compound  case  functional  remark  lower bound of log10 of the oxidized-Ru-to-SiOCH uptake-rate ratio at 150 °C  lower bound of log10 of the oxidized-Ru-to-SiOCH uptake-rate ratio at 350 °C  upper estimate of the log10 relative uptake rate, surface-oxidized Ru versus SiOCH, at 150 °C  upper estimate of the log10 relative uptake rate, surface-oxidized Ru versus SiOCH, at 350 °C
disordered RuO2 layer on Ru(0001), with 3.8 OH per nm² (a model of ruthenium's native oxide) versus methylated amorphous SiO2 (a model of SiOCH), with 2.8 Si-CH3 and 1.4 OH per nm²  initial uptake of bis(ethylcyclopentadienyl)ruthenium with no inhibitor, precursor partial pressure 10 Pa  transition-state theory on optB88-vdW//r2SCAN+rVV10 (no better than guessing on published processes)  r2SCAN+rVV10 missed its lab check on sticking probabilities; first steps on ideal surfaces, not a film's selectivity; one patch of a glass that a learned potential made; the limits are for a further step that takes 1 s or no time; the slab may have a lower form; this approach missed its lab check on selectivity; uptake on SiOCH may be too high; uptake on oxidised Ru is rough  14.4  8.6  18.1  11.9